Calculated properties

W2MoN3 in Imm2, +1.2% (001) biaxial strain by r²SCAN => volume per atom 10 Å³/atom